Calculated properties

G₀W₀@r2SCAN, with spin-orbit coupling where it matters, averaged at 300 K, over all directions gives ScSbS3 (space group R3m, No. 160) a G₀W₀ mean hole effective mass mh* of 0.79 m_0. G₀W₀@r2SCAN, with spin-orbit coupling where it matters, averaged at 300 K, over all directions gives 8H-SiC a G₀W₀ mean hole effective mass mh* of 1.19 m_0. When SiC (α, P63mc) is measured, the hole mass is 1 m_e (weighted average).